DFT results

According to RPBE//rev-vdW-DF2, the reaction CCHCH(O)CHC* → CCHCHO* + CHC* on Ir(111) has an activation barrier from the adsorbed reactant of 0.87 eV.
According to RPBE//rev-vdW-DF2, the reaction Ti(N(CH3)2)Cl* → Ti(N(CH3)2)* + Cl* on Si-terminated C49-TiSi2(021) (axes a < c < b) has an activation barrier from the adsorbed reactant of 0.37 eV.
At the rev-vdW-DF2 level, Ti(HBr)(NH)Br* dissociation into Ti(NH)Br* and HBr* on the N/Ti-terminated TiN(100) surface (remark: this method missed its lab check; freeing the products takes more than this barrier; a reactant or product has no intact minimum) shows an activation barrier from the adsorbed reactant of 0.13 eV.
At the r²SCAN+rVV10//rev-vdW-DF2 level, the reaction cyclo[CCHCHCHCH]* → cyclo[CCCHCHCH]* + H* on Co/Si-terminated CoSi(100) (remark: the same calculation in rev-vdW-DF2 missed its lab check; the slab's lower magnetic state isn't used) shows an activation barrier from the adsorbed reactant of 0.69 eV.